Calculated properties

Within RPBE, a single Cr adatom at a B step (with a triangular microfacet) of Cu(111) (remark: the same calculation in r2SCAN+rVV10 missed its lab check on metal adatoms) is found to have an E_ads(step foot) relative to the gas-phase atom (negative = exothermic) of -2.440 eV.
Within RPBE, one adsorbed ruthenium atom at a step with a triangular microfacet (B type) on the (111) surface of palladium (remark: the same calculation in r2SCAN+rVV10 missed its lab check on metal adatoms; the adatom is metastable, as it's lower once it enters or rearranges the surface; the slab's magnetism may be an artefact) is found to have an E_ads(step foot) relative to the gas-phase atom (negative = exothermic) of -4.328 eV.
a single adatom of Zr at a step of type A (square microfacet) on Ir(111) was studied in RPBE (remark: the same calculation in r2SCAN+rVV10 missed its lab check on metal adatoms), where its E_ads(step foot) relative to the gas-phase atom (negative = exothermic) equals -8.443 eV.
Within RPBE, one adsorbed copper atom at a step with a triangular microfacet (B type) on the (0001) surface of titanium (remark: the same calculation in r2SCAN+rVV10 missed its lab check on metal adatoms) is found to have an E_ads(step foot) relative to the gas-phase atom (negative = exothermic) of -3.368 eV.
Within PBEsol, a single adatom of In at a step of type A (square microfacet) on Zn(0001) (remark: the same calculation in r2SCAN+rVV10 missed its lab check on metal adatoms) is found to have an E_ads(step foot) relative to the gas-phase atom (negative = exothermic) of -2.721 eV.